When substitutional lithium on the zinc site in ZnGeCSe (space group I2<sub>1</sub>2<sub>1</sub>2<sub>1</sub>, No. 24) (25% Li doping) is calculated with PBE0 (remark: doubtful), the total spin moment per cell is 0.222 μB and the maximum site-projected spin moment is 0.066 μB. We ran PBE on substitutional nickel on the zinc site (site 2 of 2) in MgCd<sub>3</sub>Zn<sub>4</sub>O<sub>8</sub> (space group P3m1, No. 156) (12.5% Ni doping) and found that its total spin moment per cell is 2.062 μB and its maximum site-projected spin moment is 1.611 μB. We ran PBEsol+U on a neutral oxygen-site vacancy in cubic strontium titanium oxide (40-atom supercell) (remark: doubtful: the moment doesn't fit the electron count, so bands are partly filled on this k-mesh) and found that its total spin moment per cell is 1.287 μB and its maximum site-projected spin moment is 0.371 μB. When a neutral Si vacancy in β-Si3N4 (space group P63/m) (28-atom cell) is calculated with BLYP, the total spin moment per cell is 3.926 μB and the maximum site-projected spin moment is 0.817 μB. When substitutional titanium on the gallium site in Cs<sub>2</sub>LiGaH<sub>4</sub>F<sub>2</sub> (space group C2/m, No. 12) (1 in every 4 substituted) is calculated with PBEsol, the total spin moment per cell is 1 μB and the maximum site-projected spin moment is 0.547 μB. When a neutral indium-site vacancy (next to 1 As and 3 P) in In<sub>2</sub>AlP<sub>2</sub>As (space group P3m1, No. 156) (24-atom supercell) is calculated with r2SCAN (remark: doubtful), the total spin moment per cell is 0.445 μB and the maximum site-projected spin moment is 0.047 μB. When a neutral germanium-site vacancy (next to 1 Ge and 3 Si) in GeSi<sub>3</sub> (space group P3m1, No. 156) (36-atom supercell) is calculated with PW91 (remark: doubtful), the total spin moment per cell is 0.350 μB and the maximum site-projected spin moment is 0.025 μB. When substitutional silicon on the arsenic site in alpha-sodium hexafluoroarsenate (1 in every 4 substituted) is calculated with PBEsol, the total spin moment per cell is 1 μB and the maximum site-projected spin moment is 0.126 μB. We ran PBE on substitutional antimony on the titanium site in ZrTiO<sub>4</sub> (zirconium titanate) (space group I-4m2, No. 119) (1 in every 5 substituted) and found that its total spin moment per cell is 0.999 μB and its maximum site-projected spin moment is 0.199 μB. We ran r2SCAN on a neutral silicon-on-phosphorus antisite (site 3 of 3) in a sheet of SiP (silicon phosphide) (36-atom supercell) and found that its total spin moment per cell is 1 μB and its maximum site-projected spin moment is 0.233 μB. When an Au-for-Cd substitution (AuCd) in rhombohedral CsCdF3 (space group R-3m) (under +3% of biaxial strain in the (111) plane (on the ordered crystal's own axes), 25% Au) is calculated with r2SCAN, the total spin moment per cell is 1 μB and the maximum site-projected spin moment is 0.641 μB. We ran PBE on Ni substituting for Al (site 2 of 3) in GaAl3B2P6 (space group Cm) (1 in 9) and found that its total spin moment per cell is 0.925 μB and its maximum site-projected spin moment is 0.321 μB. When a neutral gallium-site vacancy (site 3 of 3) in InGa<sub>3</sub>Al<sub>2</sub>N<sub>6</sub> (space group P3m1, No. 156) (36-atom supercell) is calculated with PW91 (remark: doubtful: the moment doesn't fit the electron count, so bands are partly filled on this k-mesh), the total spin moment per cell is 2.84 μB and the maximum site-projected spin moment is 0.608 μB. When a neutral fluorine-site vacancy in LiF (lithium fluoride) (space group I4/mmm, No. 139) (biaxial ε<sub>∥</sub> = +0.5% on (001), 32 atoms/cell) is calculated with PBE+D4, the total spin moment per cell is 0.938 μB and the maximum site-projected spin moment is 0.207 μB. When substitutional niobium on the tin site (next to 3 S and 3 Se) in Sn<sub>4</sub>S<sub>5</sub>Se<sub>3</sub> (space group R3m, No. 160) (1 in every 8 substituted) is calculated with PBEsol (remark: doubtful: the moment doesn't fit the electron count, so bands are partly filled on this k-mesh), the total spin moment per cell is 0.767 μB and the maximum site-projected spin moment is 0.334 μB. We ran revPBE+D3(BJ) on a neutral phosphorus-site vacancy (site 3 of 5) in In<sub>3</sub>Al<sub>2</sub>P<sub>5</sub> (space group Cm, No. 8) (30-atom supercell) (remark: doubtful) and found that its total spin moment per cell is 1 μB.